First-principles data

compound  space group  theory  remark  electron effective mass [m_0]
TiGe2O6  P-31m  DFT-LDA  -  1.11
MgHgO2  R-3m  HSEsol  -  0.40
TiHf2O6  P-31m  DFT-LDA  doubtful  1.30
Na4Au2PBi  Amm2  HISS  doubtful  0.15
CaInICl2  Cmc2_1  vdW-DF-cx  doubtful  2.96
AsSe3S2F  P1  rVV10  -  0.60
Sn2GeSiO8  Cmm2  r2SCAN meta-GGA  -  0.26
Ga2AlBAs4  P-42m  DFT (PBEsol)  -  0.23
KCaBN2  I-4m2  r2SCAN meta-GGA  -  0.52
YScO4  Cm  SOGGA  doubtful  1.76
Al3InAsSb3  Cm  HSE06 hybrid DFT  doubtful  0.16
Sr3S2Se  P-3m1  HSE06 hybrid DFT  -  0.40